DFT results

Rb3BP2 [C2/c, #15] was studied in r²SCAN+rVV10, where its mean electron mass equals 0.63 m_e.
Ba2FeTaO6 [Fm-3m, #225] was studied in r²SCAN+U, where its mean electron mass equals 3.10 m_e.
Within r2SCAN meta-GGA, BiMgPaO6 [P312] is found to have a mean electron mass of 2.10 m_e.
Within r2SCAN meta-GGA, kesterite Cu2ZnSnS4 is found to have a mean electron mass of 0.14 m_e.